orthorhombic LiBH$_{4}$; DFT-r2SCAN; number of electrons in occupied 2p states per B atom 2.9; mean energy of the filled boron 2p states measured from the valence band edge -1.05 eV; number of electrons in occupied 1s states per H atom 1.0; mean energy of the filled hydrogen 1s states measured from the valence band edge -2.25 eV
monoclinic LaMoO$_{4}$F in C2/m; DFT-r2SCAN; ΔE(VB1–VB2) 0.11 eV
trigonal AgCoRhF$_{6}$ in P312; r²SCAN+U shifted to the HSE06 gap; direct absorption edge (α = 1 μm⁻¹) 3.76 eV; calculated optical absorption onset relative to E$_{g}$ 0.01 eV; direct absorption edge (α = 10 μm⁻¹) 3.90 eV; linear absorption coefficient (direct transitions, 589 nm) 0.00 per μm; ideal solar cell efficiency for a 0.5 μm thick absorber with direct absorption only 0.4 %
orthorhombic Sc$_{6}$MgAl$_{5}$ in Cmmm; DFT-r2SCAN; absorptive part of the interband relative permittivity at 3 eV 12; absorptive part of the interband relative permittivity at 5 eV 6.3
C26H24Cl2CoN8O10S2 in P-1; r²SCAN+rVV10; ⟨V$_{Bader}$⟩(Co) 9.4 Å³; ⟨V$_{Bader}$⟩(C) 9.9 Å³; ⟨V$_{Bader}$⟩(O) 16.4 Å³; ⟨V$_{Bader}$⟩(N) 13.8 Å³; ⟨V$_{Bader}$⟩(H) 5.9 Å³; ⟨V$_{Bader}$⟩(S) 24.9 Å³
monoclinic CaYSc$_{2}$S$_{4}$ in P2/m; DFT-r2SCAN; product of resistivity and electron mean free path along the least favourable axis 15.3 ×10⁻¹⁶ Ω m²
C15H8Br2N2 in P-1; r²SCAN+rVV10; heat of formation 0.16 eV per atom
orthorhombic BaEuAu$_{2}$ in Pmn2$_{1}$; DFT-r2SCAN; absolute value of the spin moment μ$_{S}$ at the Eu site (SOC included) 6.80 μ_B